Calculated properties

| Compound | Space group | Case | Theory | Remark | Result |
|---|---|---|---|---|---|
| c-BAs | - | point defect Co_{B}, charge -1, 3 unpaired electrons | DFT (r2SCAN) | - | direction-independent on-site spring constant k of cobalt 18.4 eV/Å² |
| β-Ga2O3 | - | point defect Co_{Ga}, octahedral Ga site, neutral | DFT-PBEsol | - | on-site force constant of Co along the softest direction 25.3 eV/Å²; middle eigenvalue of the on-site force-constant matrix of Co 29.5 eV/Å²; Co self-force constant along the stiffest principal axis 29.6 eV/Å² |
| bixbyite In2O3 | Ia-3 | point defect Co_{In}, S6-symmetric In site, neutral | DFT-PBEsol | - | on-site force constant of Co along the softest direction 20.2 eV/Å²; middle eigenvalue of the on-site force-constant matrix of Co 22.0 eV/Å²; Co self-force constant along the stiffest principal axis 22.0 eV/Å² |
| GaInZnO4 | R3m | point defect Co_{In}, ordered model, neutral | hybrid DFT (HSE06) | its small supercell probably lowers the symmetry | on-site force constant of Co along the softest direction 21.9 eV/Å²; middle eigenvalue of the on-site force-constant matrix of Co 22.9 eV/Å²; Co self-force constant along the stiffest principal axis 23.0 eV/Å² |